DFT results

The Zn_Al defect in tetragonal cobalt aluminide (CoAl) [P4/mmm, No. 123] (doped at 1 in 16, biaxially strained by -0.5% in the (001) plane) was studied in PET-OMat-S (machine-learned potential), where its substitution energy equals 1.1 eV.

Within BLYP, the Pt_Ni defect (6-fold site) in C15b Ni5Hf (1-in-20 replacement) (remark: doubtful: it includes the strain energy of another functional's geometry) is found to have a substitution energy of -0.4 eV.

O substituting for P (site 1 of 4) in Cu4SnP10 [R3m] (1 in 20) was studied in PBEsol, where its substitution energy equals -0.4 eV.

Within PET-OMat-S (machine-learned potential), the In_Ge defect in orthorhombic ordered Sn0.5Ge0.5O2 [Cmmm, No. 65] (1-in-4 replacement) is found to have a substitution energy of 1.9 eV.

The O_N defect (next to 3 Hf and 3 Zr) in rhombohedral Zr2Hf2N3 [R3m, No. 160] (ε_biaxial = -0.8%, strain plane (0001) in the ordered-cell basis, doping level 1/12) was studied in r2SCAN (remark: doubtful: it includes the strain energy of another functional's geometry), where its substitution energy equals -1.5 eV.

The As_P defect (9-fold site) in hexagonal Rh6MgP4 [P-6m2, No. 187] (1-in-12 replacement) was studied in MACE-MPA-0 (machine-learned potential), where its substitution energy equals 0.6 eV.

Within vdW-DF-cx, Br substituting for S in Mg2SSe [C2/m] (under -2.4% of biaxial strain in the (11-20) plane ({110} on the underlying cubic axes), 1 in 9) (remark: doubtful: it includes the strain energy of another functional's geometry) is found to have a substitution energy of 1.9 eV.

The In_Al defect in alpha-calcium pentafluoroaluminate (1-in-4 replacement) was studied in PBE (remark: doubtful), where its substitution energy equals 4.3 eV.

Within r2SCAN, the N_O defect in anti-K2NiF4-type Ca4P2O (1-in-5 replacement) is found to have a substitution energy of 5.2 eV.

Within optB88-vdW, the Cl_S defect in trigonal Pb3S2Se [P-3m1, No. 164] (1-in-8 replacement) (remark: doubtful) is found to have a substitution energy of -0.2 eV.

Within MACE-MPA-0 (machine-learned potential), the N_C defect (site 2 of 5) in 15R-silicon carbide (1-in-20 replacement) is found to have a substitution energy of -1.0 eV.

Within PBEsol+D3(BJ), Al substituting for Si (site 2 of 2) in alpha-Si3N4 [P31c] (1 in 12) (remark: doubtful: it includes the strain energy of another functional's geometry) is found to have a substitution energy of 1.8 eV.